When an Al$_4$Au$_3$Si$_2$Th$_2$(061) slab [Cmmm, #65] is calculated with r2SCAN, the work function is 3.99 eV.

We ran r2SCAN on a GaN$_2$Y$_3$(10-10) slab [P6$_3$/mmc, #194] and found that its work function is 2.55 eV.

We ran r2SCAN on a BaGa$_3$Mg$_5$(021) slab [Cmcm, #63] and found that its work function is 3.18 eV.

When an InScZr$_2$(100) slab [I4/mmm, #139] is calculated with r2SCAN, the work function is 3.63 eV.

When an AgBiPd$_3$(10-1) slab [P2$_1$/m, #11] is calculated with r²SCAN+rVV10, the work function is 4.49 eV.

When a N$_5$Pr$_6$(131) slab [C2/m, #12] is calculated with r2SCAN, the work function is 2.23 eV.

We ran r2SCAN on an AlLu$_3$(10-11) slab [P6$_3$/mmc, #194] and found that its work function is 3.31 eV.

When the (10-10) surface of Mg3Ag [P63/mmc] is calculated with r2SCAN, the work function is 3.77 eV.

We ran r2SCAN on the (10-10) surface of Zr3N2 [R-3c] and found that its work function is 3.29 eV.

When an In$_{11}$S$_{16}$(001) slab [P-4m2, #115] is calculated with r2SCAN, the work function is 4.41 eV.

We ran r2SCAN on an AlMoSi(2-1-12) slab [P3$_2$12, #153] and found that its work function is 4.58 eV.

When the (112) surface of LaNi2In2 [P4/nmm] (no spin) is calculated with r2SCAN, the work function is 3.87 eV.